* HfInN2 (space group P4/mmm): HSE volume 12 Å3/atom
* Hf2Zr2CN3 (space group P4mm): BLYP volume 13 Å3/atom